{"formula": "monoclinic AlO3Rb3", "sg": "C2/m, No. 12", "xc": "DFT (r2SCAN)", "E_f [eV per atom]": -2.11}
{"formula": "tetragonal Au2Si2Sm", "sg": "I4/mmm, No. 139", "xc": "DFT (r2SCAN)", "E_f [eV per atom]": -0.65}